DFT results

Within r2SCAN meta-GGA, Ac3S4 in Cmmm is found to have a crystallographic density Dx of 5.86 g/cm3, a decomposition energy (negative if stable) of 127 meV atom⁻¹, a cohesive energy per atom of 5.54 eV/atom and a DOS at EF of 0.30 per eV per atom.

AgZn3InS5 in P1 was studied in Boltzmann equation in r2SCAN, where its ratio of coherence conductivity κc to total lattice thermal conductivity κL at 300 K (BTE with the r2SCAN functional) equals 3.99 %, its max/min LTC anisotropy at 300 K (DFT-r2SCAN + BTE) equals 1.20, its lowest principal lattice thermal conductivity at 300 K from the phonon Boltzmann equation with r2SCAN force constants equals 3.54 W/mK, its average phonon broadening relative to mode frequency at 300 K from the BTE with the r2SCAN functional equals 1.80 % and its mean κ_lat at T = 300 K obtained by solving the phonon Boltzmann equation with r2SCAN force constants equals 3.82 W/mK.

Within r2SCAN+U, the (221) nickelous sulfate surface in Cmcm is found to have a surface energy per unit area of 0.83 J/m².

Within HSE06 hybrid DFT, AgCePO in R-3m is found to have a computed E_gap of 1.06 eV.

Sr2AgIn3 in Cm was studied in r2SCAN meta-GGA, where its crystallographic density Dx equals 6.06 g/cm3, its decomposition energy (negative if stable) equals 9 meV atom⁻¹, its cohesive energy per atom equals 2.81 eV/atom and its DOS at EF equals 0.50 per eV per atom.

Cu3Th in P6_3/mmc was studied in r2SCAN meta-GGA, where its atomic volume equals 17.9 Å³ per atom.

In4TiLi3 in P4/mmm was studied in linear response in r2SCAN, where its electron-phonon mass enhancement parameter λ equals 0.53.

ordered MgSiAs0.5P1.5 in C2 was studied in r2SCANh, where its computed Eg (direct) equals 2.03 eV, its computed fundamental gap including spin–orbit effects equals 2.02 eV, its crystallographic density Dx equals 2.65 g/cm3 and its decomposition energy (negative if stable) equals 3 meV atom⁻¹.

Within r2SCAN meta-GGA, the (021) ordered Mg2.5Zn0.5N2 surface in Pmmn is found to have an ionization potential (IP) of 2.56 eV.

Within r2SCAN meta-GGA, Au6Ca2Si in Fm-3m is found to have a ΔHf of -0.54 eV/atom.

LaCaN4 in C2 was studied in r2SCAN meta-GGA, where its atomic volume equals 13.9 Å³ per atom.

indium antimonate in P2/c was studied in r2SCAN meta-GGA, where its shear modulus μ equals 79 GPa and its Young's modulus E equals 207 GPa.

ZrTi2N2 in P-3m1 was studied in r2SCAN meta-GGA, where its crystallographic density Dx equals 5.73 g/cm3, its decomposition energy (negative if stable) equals 131 meV atom⁻¹, its cohesive energy per atom equals 6.47 eV/atom and its DOS at EF equals 0.68 per eV per atom.

Within r2SCAN meta-GGA, DyCdGa in P-62m is found to have an atomic volume of 21.8 Å³ per atom.

Within r2SCAN's bands fitted to HSE06's (with spin-orbit coupling), chalcopyrite SnMgP2 (temperature: 600, bands: hse06, doping: 21) is found to have a signed HSE06+SOC energy gap of the underlying bands (negative = overlap) of 2.14 eV.

TlSbP2S6 in P2_1 was studied in perturbation theory (r2SCAN), where its optical dielectric constant (AMSET input) equals 6.6.